Simulation summary

compound & space group & system & method & result \\
\hline
L12 TiPd3 & Pm-3m, no. 221 & substitutional Mn on the Ti site, sublattice concentration 1/8 & r²SCAN+rVV10 & substitution energy 0.43 eV \\
WMo7 & P4/mmm & neutral Mo-on-W antisite, 32-atom cell & r²SCAN+SOC & average DOS within approximately ±0.4 eV of the Fermi level 0.604 states/eV per atom \\
Ba2Mg4In3Ga & C222, no. 21 & substitutional Au on the In site (4-fold site), sublattice concentration 1/9 & PBEsol & substitution energy -0.77 eV \\
CdZn2Te3(100) slab & Cmc21, no. 36 & slab thickness = 13.1 Å & HSEsol & calculated minimum vertical band gap 2.437 eV \\
ZnSnSbBi(11-20) slab & R3m, no. 160 & slab thickness = 6.8 Å & EV93 & calculated band gap 0.00 eV \\
Sc4PtAu3 & Pmmm, no. 47 & neutral Sc-site vacancy (next to 4 Au and 4 Pt), calculated in a cell of 32 atoms & r2SCAN & average DOS within approximately ±0.4 eV of the Fermi level 0.650 states/eV per atom \\
RuPt4Pd & P4/mmm, no. 123 & - & PBEsol & atomic volume 14.6 Å³/atom \\
SrY3In4 & P4/mmm, no. 123 & neutral Y-on-In antisite, calculated in a cell of 32 atoms & PBEsol & average DOS within approximately ±0.4 eV of the Fermi level 0.775 states/eV per atom \\